Computed values

| formula | space group | method | remark | mixing enthalpy with respect to I4/mcm CaB<sub>2</sub>C<sub>2</sub> and I4/mcm PbB<sub>2</sub>C<sub>2</sub> [meV atom⁻¹] |
|---|---|---|---|---|
| B4C4CaPb | I422 | DFT-r2SCAN | doubtful: it includes the strain energy of another functional's geometry | 16.11 |